RPBE//rev-vdW-DF2 predicts that the reaction AlCl3* → AlCl2* + Cl* on Al-terminated RuAl(100) precovered with 1.9 tmm per nm² (1.07 nm² cell, tmm: trimethylenemethane) (remark: the saddle has no imaginary mode on a rigid slab; the saddle is mainly another motion than the bond's breaking; the clean surface's value is doubtful) has a difference in gas-referenced transition-state energy between the covered and clean surfaces (covered − clean) of 1.10 eV.
HSE06 gives N on O's site near the interface of amorphous Al2O3 on amorphous InGa3Zn2O8 (0.7 Å into the amorphous Al2O3 from interface 1, at a site bonded to 3 Al, Fermi level at the VBM of amorphous InGa3Zn2O8, against N2 molecules and O2 molecules) (remark: one site in one model; includes a wider rearrangement of the stack; not converged with the cell's size; an unsure charge correction; not checked against measurements) a ΔEf, charge state +5 of -2.58 eV and a ΔEf, charge state +4 of -1.15 eV.
r2SCAN on r2SCAN+rVV10 geometries gives the reaction Si-OH + H2S → Si-SH + H2O of one molecule with one Si-OH bond in amorphous SiO2 with one OH group to six Si (modelled as Si36O75H6) (at one 1.62 Å bond picked for a low product, with the attacked Si bonded to 4 O, and the leaving O to 1 H and 1 Si at an angle of 118° to the bond) (remark: barely checked against measurements; the glass is a bond-switching model; probably about 0.2 eV too low, to judge by coupled cluster on molecules) a barrier height ΔE‡ relative to the infinitely separated molecule and glass of 1.78 eV and an Ea (from the molecule's lowest state next to the bond) of 2.13 eV.
TASK on r2SCAN+rVV10 geometries predicts that a shorted capacitor of polar (Pca21) Hf0.5Zr0.5O2 (001) between Ti-ended TiN(111) electrodes (8 cation planes thick, ordered alloy, rock-salt TiN strained to fit the film, abrupt single-domain model, polarization counted from cubic fluorite, with Ta in place of the metal of the electrode's first plane at its top interface, polarized toward the top interface) (remark: the same calculation in HSE06 missed its lab check) has a Φn (P pointing away from the interface) of 1.19 eV, an electron injection barrier at the electrode to which the polarization points of 1.62 eV, a depth of the valence-band maximum below the electrode Fermi level (P away from the interface) of 4.15 eV and a p-type SBH (polarization into the interface) of 3.72 eV.
PBEsol predicts that Al diffusion along the coincidence interface of Ru(0001) with Ta-terminated WC-type TaN(0001) (matched at 16:13 surface cells, rotated by 13.9°, TaN strained by 2.2% and 2.2%) (remark: the same calculation in r2SCAN missed its lab check; an idealized interface) has a migration energy of the substitutional aluminum–ruthenium vacancy complex along [2-1-10] of 2.50 eV and a migration energy of the substitutional aluminum–ruthenium vacancy complex along [01-10] of 2.50 eV.
LAK on r2SCAN geometries gives an O atom (bonded to 1 In, 2 Ga and 1 Zn; to 2 Ga and 1 Zn without the defect; 3.17 Å from the defect) at an O vacancy holding one H (charge -1; as H on metal; the missing O was bonded to 2 In and 1 Zn; nearest metals In at 1.5 Å, In at 1.8 Å, Zn at 2.1 Å, Ga at 3.3 Å and Zn at 3.5 Å) in a-InGaZnO4 at a low density of 5.24 g/cm³ (remark: such values missed their lab check; a learned potential made the glass; it may ionize in a larger cell; metals trap two of the electrons, and in HSE06 such forms are almost never as stable as charge +1) a ¹⁷O quadrupole coupling constant (C_Q) of 3.62 MHz.
r2SCAN ΔSCF on r2SCAN+rVV10 geometries gives a C atom (in C6H18HfN3; bonded to 3 H and N; one of 6 alike) of the adsorbed product of the step O-H* + Hf(NMe2)4 → O-Hf(NMe2)3* + HNMe2 on AlN (10-10) face with all top aluminum sites singly occupied by OH and all top nitrogen sites singly occupied by hydrogen (1.08 nm⁻² coverage) (remark: not checked against measurements; the surface is metastable, as it has a lower form; the product may have lower forms) a core-level shift of C 1s, referenced to C bonded to 3 H and N in isolated Hf(NMe2)4, mean of 8 such atoms of -1.10 eV, an initial state contribution to the C 1s XPS shift relative to C bonded to 3 H and N in Hf(NMe2)4 vapour, mean of 8 such atoms of -0.20 eV and a C 1s core-level shift, final-state (screening) term, referenced to the average over 8 C bound to 3 H and N in gaseous TDMAH of -0.90 eV.
r2SCAN-D4//ωB97X-D3(BJ) predicts that gaseous Co(OC6H5)Cp (remark: a ground state's spin is unsure) has an energy of the doublet relative to the quartet of -10.2 kJ/mol.